According to DFT (PBEsol), an ordered alloy with arsenic at a site fraction x = 1/16 on the ruthenium sublattice of Ru (ruthenium) [P6$_{3}$/mmc] (P$\bar{6}$m2 Ru$_{15}$As cell, zero net charge, [0001] tensile loading, transverse and shear stresses relaxed) has a true tensile stress (at 12.5% tensile strain) of 35.5 GPa and a true tensile stress (at 15% tensile strain) of 34.2 GPa.
At the LAK on r2SCAN geometries level, an O atom (bonded to 2 In and 1 Ga; to 3 In and 1 Ga without the defect; 3.87 Å from the defect) at an O vacancy holding one H (charge -1; as H on metal; the missing O was bonded to 3 In; nearest metals In at 1.9 Å, In at 2.0 Å, In at 2.4 Å, In at 3.0 Å and Ga at 3.5 Å) in amorphous InGaZnO_x (In/Ga/Zn molar ratio 3/2/1) (remark: such values missed their lab check; a learned potential made the glass; metals trap two of the electrons, and in HSE06 such forms are almost never as stable as charge +1) shows a quadrupole coupling C_Q of ¹⁷O of 5.55 MHz.
According to transition-state theory on RPBE with r2SCAN+rVV10's prefactor, a single Mn adatom at a triangular-microfacet step edge (B step) on the (111) face of Ag (remark: the same calculation in r2SCAN+rVV10 missed its lab check on barriers; only a scale, as the barrier is under 3 kT) has a rate per path of hopping on the terrace (25 °C) of 4.7e+11 s⁻¹, a rate per path of hopping on the terrace (100 °C) of 6.1e+11 s⁻¹, a rate per path of hopping on the terrace (250 °C) of 8.1e+11 s⁻¹ and a rate per path of hopping on the terrace (400 °C) of 9.5e+11 s⁻¹.
According to ωB97M-V/SMD//B3LYP-D4, the aqueous cleavage of the In-O bond of In(OH)F(H2O)-OIn(OH)2(H2O) (a cluster model of In2O3) by acid hydrolysis with H3O⁺ (3 further explicit waters, etchant at 1 mol/L, hydrolysis) (remark: this method missed its lab check; the metal has fewer neighbors than in many solids, so may react far more easily than its film; the metal may hold too few waters; ωB97M-V's barriers on metals are below measured ones; forms with a further bridge, which can be much lower, were left out) has a gas-phase electronic part of the Gibbs energy barrier at 25 °C of 32.3 kJ/mol, a continuum solvation part of the Gibbs energy barrier at 25 °C of 11.3 kJ/mol, a zero-point part of the Gibbs energy barrier at 25 °C of -1.7 kJ/mol, a thermal enthalpy part of the Gibbs energy barrier at 25 °C of -2.3 kJ/mol and an entropic (-TΔS) part of the Gibbs energy barrier at 25 °C of 2.8 kJ/mol.
According to HSE06 hybrid DFT, the point defect Cu$_{Ga}$ in 3C-gallium phosphide (charge 0, spin 1, about C3v symmetry, nucleus: Ga with 4 P at 2.36 to 2.38 Å, 3.81 Å from the atom with the most spin, mean of 6 alike) (remark: sensitive to the k-mesh; the isotropic part lacks core polarization) has an isotropic ⁶⁹Ga hyperfine coupling a of -13.1 MHz and an axial ⁶⁹Ga hyperfine coupling b (A∥ = a + 2b) of 3.12 MHz.
According to LAK ΔSCF on r2SCAN geometries, a metal with a share of the trapped electrons at an O vacancy holding one H (charge -1; with two electrons trapped on metals) in amorphous In-Ga oxide (In:Ga = 1:2) (remark: not checked against measurements; a learned potential made the glass; without the cell's charged background, about 0.2 eV higher per unit of positive charge; some sites may ionize in a larger cell; some sites aren't minima in HSE06; some sites include a lasting rearrangement of the glass; most sites are probably less stable than at charge +1) has a core-level In 3d binding-energy shift (relative to its element's mean in the defect-free film, mean over 28 sites where that is In) of -0.51 eV, a core-level In 3d binding-energy shift (relative to its element's mean in the defect-free film, lowest of 28 sites where that is In) of -1.06 eV, a core-level In 3d binding-energy shift (relative to its element's mean in the defect-free film, highest of 28 sites where that is In) of 0.08 eV, a core-level In 3d binding-energy shift (relative to its element's mean in the defect-free film, mean over the 5 sites where it's bonded to 3 O) of -0.56 eV, a core-level In 3d binding-energy shift (relative to its element's mean in the defect-free film, mean over the 13 sites where it's bonded to 4 O) of -0.47 eV and a core-level In 3d binding-energy shift (relative to its element's mean in the defect-free film, mean over the 6 sites where it's bonded to 5 O) of -0.53 eV.
According to r2SCAN meta-GGA, H$_{i}$-H$_{i}$ in ZB indium phosphide (0 charge state, point group D2d) has a bond length H-H (at the defect, 64-site cell, one k-point) of 0.748 Å and a net spin moment of 0 μB.
According to HSE06 ΔSCF, an In atom (bonded to 4 O at 2.07 to 2.31 Å and 1 S at 2.46 Å; bonded to the added S; 1.2 Å into the amorphous InGaZnO4 from the interface) at an O vacancy with added S (charge 0; 0.3 Å into the amorphous Al2O3 from the interface) in a stack of amorphous Al$_{2}$O$_{3}$ film on amorphous InGaZnO$_{4}$ (remark: atoms' shifts narrowly missed their lab check; one small model of the interface; includes a wider rearrangement of the stack) has a core-level In 3d binding-energy shift (relative to the mean line inside the amorphous InGaZnO4 without the defect) of 0.52 eV.
At the HSE06 hybrid DFT level, a vanadium dopant on a silicon site in Si$_{2}$N$_{2}$O (disilicon dinitride oxide) [Cmc2$_{1}$] (charge 0, spin 1/2, about C1 symmetry, nucleus: N with 2 Si at 1.71 to 1.72 Å and 1 V at 1.84 Å, 1.84 Å from the atom with the most spin) (remark: the sign means little, as η is near 1) shows a quadrupole coupling eQVzz/h of ¹⁴N of 0.69 MHz and a field-gradient asymmetry η of 0.98.
At the HSE06 ΔSCF level, a Ga atom (bonded to 3 N at 1.91 to 1.93 Å and 1 S at 2.23 Å; bonded to the added S; 1.7 Å into the GaN from the interface at the N face (000-1) of GaN) at an N dangling bond (backed by three Ga) with S in place of the N (charge +1; spin moment 1 μB; 0.6 Å into the GaN from the interface at the N face (000-1) of GaN) in a stack of Al$_{2}$SiO$_{5}$/GaN(0001) interface (remark: atoms' shifts narrowly missed their lab check; one small model of the interface; the mean of any spin-split line; its carriers may lie in a trap of the stack's own) shows a core-level Ga 2p binding-energy shift (relative to the mean line inside the GaN without the defect) of 0.43 eV.
According to transition-state theory on HSE06-D3(BJ)//r2SCAN+rVV10, the reaction O-H* + O-Fe(C5H5)* → (O)2Fe* + CpH (later ligand exchange; following O-H* + FeCp2 → O-Fe(C5H5)* + CpH; the grafted Fe is bonded to one O and one OH of the surface) on amorphous SiO$_{2}$ surface bearing 4.1 OH groups per nm² (cell cross-section 1.45 nm² parallel to the surface) (remark: r2SCAN+rVV10 missed its lab check on barriers; a spin crossing wasn't calculated; a structure isn't fully relaxed; its electronic state is in doubt; may be largely strain; one patch of a glass that a learned potential made; the path was followed in a higher electronic state) has a log10 of the rate constant of crossing the barrier in s⁻¹ (100 °C) of -15.4, a log10 of the rate constant of crossing the barrier in s⁻¹ (200 °C) of -9.6, a log10 of the rate constant of crossing the barrier in s⁻¹ (300 °C) of -5.8 and a log10 of the rate constant of crossing the barrier in s⁻¹ (400 °C) of -3.1.
According to r2SCAN meta-GGA, diffusion of the interstitial Cu along the Σ5 (001) twist grain boundary in rock-salt TiN (remark: not checked against measurements) has a migration barrier (along [310]) of 5.27 eV, a migration barrier (along [-130]) of 5.27 eV, a migration barrier in the easiest direction minus the bulk's of 4.06 eV and a migration barrier in the easiest direction minus the bulk's, plus the segregation energy of -3.21 eV.
According to TASK on r2SCAN+rVV10 geometries, HfS2 (P-3m1) with P on 1.04% of the S sites (3.1×10²⁰ cm⁻³) (layered bulk, neutral dopants in a periodic supercell, undoped r2SCAN+rVV10 lattice parameters, without SOC) (remark: not checked against measurements) has a theoretical mean energy of the minority-spin impurity band in the gap (above the valence band edge) of 0.60 eV, a theoretical bottom of the minority-spin impurity band in the gap (above the valence band edge) of 0.58 eV, a theoretical top of the minority-spin impurity band in the gap (above the valence band edge) of 0.62 eV, a filling of the minority-spin impurity band in the gap of 0.0 %, a share on P of the minority-spin impurity band in the gap of 37 % and a share on P's neighbors of the minority-spin impurity band in the gap of 20 %.
According to r2SCAN+rVV10, the etch step (*N)2(*NH)SiH + HF(g) + NH3(g) → (*N)2(*NH)SiF + H2(g) + NH3(g) (HF replacing H, with NH3 as the proton's relay) on β-Si$_{3}$N$_{4}$(0001) with 6.0 Si-H and 6.0 NH per nm² (computational cell spanning 1.50 nm² in the surface plane) has a change in the cell's outward dipole (after the step, with any gaseous product gone, from the surface before the step) of -0.10 e Å.
At the r2SCAN on r2SCAN+rVV10 geometries level, an Al atom (in C2H5Al; bonded to C, and to 3 Pt of the surface) of reacted AlEt3 (split into C2H5Al (on Pt) and 2 × C2H5 (on Pt)) on adsorbate-free Pt(111) (surface coverage 0.94 nm⁻²) (remark: other products may be lower) shows a Bader charge of Al (ground state) of 2.10 e, a Bader charge of Al (with the core hole, counting its charge) of 1.55 e and an adsorbate's gain of Bader electrons with the core hole (which overstates the charge transfer) of 1.40.
According to PW6B95-D3(BJ)//ωB97X-D3(BJ), the reactant complex of the gas-phase oxidative addition Pt(CH3)2(cod) + HBr → PtH(CH3)2(cod)Br (singlet; cod: 1,5-cyclooctadiene) (remark: not checked against measurements) has an enthalpy at 298 K relative to the separated reactants of -29.8 kJ/mol.
According to RPBE ΔSCF on r2SCAN+rVV10 geometries, a surface Ti atom (bonded to 9 Ti, and to 2 N of the adsorbate; 0.2 Å above the adsorbate-free surface's top heavy atom) beside the adsorbed product of the step N2H4 → NHNH2* + H* (N2H4 dissociates at a bond to H) on adsorbate-free Ti(0001) (surface coverage 0.84 nm⁻²) (remark: its lab check passed, but had no case like this; the product may have lower forms) has a core-level Ti 2p3/2 binding energy (from the Fermi level, calibrated to one measured line) of 453.84 eV and a core-level Ti 2p3/2 binding-energy shift (relative to the substrate's own line) of 0.11 eV.
At the HSE06 hybrid DFT level, H$_{i}$-N$_{O}$ in rock salt magnesium oxide (charge -1, spin 1/2, about Cs symmetry, nucleus: Mg with 1 H at 1.87 Å and 6 O at 2.07 to 2.19 Å, 1.87 Å from the atom with the most spin) (remark: this charge is never the stable one; the isotropic part lacks core polarization) shows an isotropic ²⁵Mg hyperfine coupling a of 2.12 MHz and an axial ²⁵Mg hyperfine coupling b (A∥ = a + 2b) of -0.72 MHz.
At the HSE06 ΔSCF level, an O atom (bonded to 2 Zn at 1.92 to 1.97 Å and 2 In at 2.13 to 2.35 Å; 5.0 Å from the defect's centre; 2.9 Å into the amorphous InGaZn4O7 from the interface) at an O vacancy (charge 0; 0.6 Å into the amorphous InGaZn4O7 from the interface) in a stack of amorphous HfO$_{2}$ film on amorphous InGaZn$_{4}$O$_{7}$ (remark: atoms' shifts narrowly missed their lab check; one small model of the interface) shows a core-level O 1s binding-energy shift (relative to the same atom without the defect) of 0.01 eV.
At the rev-vdW-DF2 level, an ordered monolayer of the carboxylic acid C11H5F17O2 (R-COOH → RCOO* + ½ H2, R = 1H,1H,2H,2H-perfluorodecyl) on bare ZrN(100) (2.73 molecules per nm², 2 per cell) (remark: this kind of calculation missed its lab check) shows a monolayer thickness (from the uncoated surface's top atom to the molecules', not counting H) of 12.8 Å.
At the r2SCAN on r2SCAN+rVV10 geometries level, Br-doped 2H-MoTe$_{2}$ (P63/mmc) with 1.56% of Te sites substituted (4.1×10²⁰ cm⁻³) (bulk van der Waals crystal, ordered neutral dopants, lattice fixed at undoped-host r2SCAN+rVV10 values, 3m site, without spin-orbit coupling) (remark: not checked against measurements; another form is close in energy, and other methods may prefer it) shows a dopant scattering potential for electrons (rms matrix element times cell volume, between states 0.89 Å⁻¹ apart and 0.05 eV from the band edge) of 43 eV Å³.
At the r2SCAN+rVV10 with HSE06 band edges + a hydrogenic model with r2SCAN's band mass level, interstitial Li in galena (PbS) [Fm-3m] (in the growth that favours it most, with chemical potentials relative to the elements of -1.6 eV for Li) (remark: a lower state may be missing; not checked against measurements) shows a formation energy with Fermi level at valence band top (charge 0) of 1.18 eV.
At the RPBE level, diffusion of B along the Cu(111)–Ru(0001) coincidence boundary (13:12 interface supercell, azimuthal rotation 16.1°, misfit strain of -2.7% and -2.7% taken up by Ru) (remark: the same calculation in r2SCAN missed its lab check; an idealized interface) shows a migration barrier of the interstitial B (along [-101]) of 0.78 eV and a migration barrier of the interstitial B (along [1-21]) of 0.78 eV.
According to HSE06 on r2SCAN geometries, Sn replacing Ga at a full screw dislocation in GaAs (gallium arsenide) [F$\bar{4}$3m] (Burgers vector 1/2⟨110⟩, line along ⟨110⟩, core structure: glide set, reconstructed with a double period, one defect per 16.0 Å of line) (remark: the same calculation in r2SCAN missed its lab check in Si) has a binding energy to the dislocation (positive if they attract, charge +1) of 0.48 eV.